First-principles data

WC run on Hf3TaC (Pm-3m) finished: ΔH_f = -0.2 eV per atom
DFT-LDA run on MoS4V (P-6m2) finished: magnetic moment = 0.0 μB/atom
DFT (PBEsol) run on Ba2InO3Br (P4/nmm), -1% biaxial strain in the (001) plane finished: lowest optical phonon frequency at Γ (imaginary shown as negative) = 37.64 1/cm, one-third of the trace of the high-frequency dielectric tensor = 4.429, isotropically averaged refractive index n(λ → ∞) = 2.104, Δn (n_e − n_o) = 0.000
r2SCAN meta-GGA run on ordered Ga0.25Al0.75P0.5Sb0.5 (P-4m2), -1% uniaxial strain along [001] (remark: without LO-TO splitting) finished: top zone-centre optical mode = 404 1/cm
DFT-LDA run on ordered Hg0.5Mg0.5Se0.75Te0.25 (P-4m2) finished: lowest optical phonon frequency at Γ (imaginary shown as negative) = 16.29 1/cm
PET-OMat-S (machine-learned potential) run on Al2As2GaP (P3m1), +1.2% biaxial strain in the (0001) plane finished: elastic strain energy = 3.070 meV atom⁻¹, mean in-plane stress (negative in compression) = 1.801 GPa
PET-MAD-S 1.6 (machine-learned potential) run on Ba2RhRuSn2 (P-4m2) finished: elastic stiffness constant C44 = 17.48 GPa, Hill-averaged Poisson ratio = 0.261, longitudinal acoustic velocity (polycrystalline average) = 3.112 km/s, transverse sound velocity v_t of the polycrystalline aggregate = 1.770 km/s, Debye temperature (elastic) = 191.3 K
r2SCAN meta-GGA run on Nb2VC3 (P-3m1) finished: average volume per atom = 10 Å^3/atom